Computed values

1. wurtzite GaN [P63mc, hexagonal], vacancy on the gallium sublattice, S = 3/2 center, net charge 0, symmetry ~C3v: PBEsol on HSE06 geometries net spin on all the Ga atoms 0.01 electrons, net spin on all the N atoms 2.99 electrons
2. GaInO4Zn [P2/m, monoclinic], tungsten replacing indium next to a vacancy on the indium sublattice, Ga and Zn ordered in rows, charge +2, spin 1, on the In site with 6 O at a mean 2.19 Å and the In site with 6 O at a mean 2.19 Å, about C2 symmetry: PBEsol on HSE06 geometries net spin on all the Ga atoms -0.01 electrons, net spin on all the In atoms -0.02 electrons, net spin on all the O atoms 1.87 electrons, net spin on all the W atoms 0.00 electrons, net spin on all the Zn atoms 0.16 electrons